{"compound": "Ca2MgAu2", "space_group": "Immm", "method": "DFT-r2SCAN", "mean atomic volume [Å³/atom]": 24.4}
{"compound": "Li2InBiBr6", "space_group": "R-3, #148", "method": "TM", "electron effective mass m* [m_0]": 0.61}
{"compound": "LiAlSe2", "space_group": "R3m, #160", "method": "SevenNet-0 (machine-learned potential)", "bulk modulus B [GPa]": 32}
{"compound": "Ba4RhP", "space_group": "C2/m, #12", "method": "MACE-MPA-0 (machine-learned potential)", "remark": "without LO-TO splitting", "ω_max(Γ) [cm-1]": 204}
{"compound": "CuAlF4", "space_group": "P-43m, #215", "method": "DFT-PBEsol", "formation energy from the elements [eV/atom]": -2.43}
{"compound": "TiNi7", "space_group": "P-6m2", "method": "SevenNet-l3i5 (machine-learned potential)", "polycrystalline shear modulus in the Voigt-Reuss-Hill approximation [GPa]": 65.46, "Hill-averaged Young's modulus [GPa]": 176.6, "elastic stiffness c11 [GPa]": 291.4, "elastic stiffness c12 [GPa]": 168.8, "elastic stiffness c13 [GPa]": 126.9, "elastic stiffness c33 [GPa]": 321.2}
{"compound": "Ta2WFe", "space_group": "P4/mmm, #123", "system": "in the ferromagnetic phase", "method": "DFT-r2SCAN", "net spin moment [Bohr magnetons per atom]": 0.23}
{"compound": "MoTaNb2W4", "space_group": "C2/m, #12", "method": "DFT-PBEsol", "formation energy from the elements [eV/atom]": -0.09}